First-principles data

Calculations on Hf2TeBr2 [P6_3/mmc] with r2SCAN meta-GGA yield a formation enthalpy of -1.06 eV/atom.
Calculations on Tl5Si2 [R-3m] with r2SCAN meta-GGA yield a D_calc of 9.19 g/cm3, an E_compound − E_competing phases of 345 meV atom⁻¹, an atomization energy per atom of 2.48 eV/atom and an electronic density of states at the Fermi level N(EF) of 0.51 per eV per atom.